At the r2SCAN level, Al₄GaCu₃La₂ in P4̄m2, tetragonal shows a density of states at the Fermi level of 0.42 per eV per atom. According to r2SCAN+rVV10, Y₅SrSe₆ in C2/m, monoclinic has a density of states at the Fermi level of 0.44 per eV per atom. According to r2SCAN, NiMnCaGe₂ in I4̄m2, tetragonal has a density of states at the Fermi level of 0.39 per eV per atom. At the r2SCAN level, ZnFe₄Ge in C2/m, monoclinic shows a density of states at the Fermi level of 0.29 per eV per atom.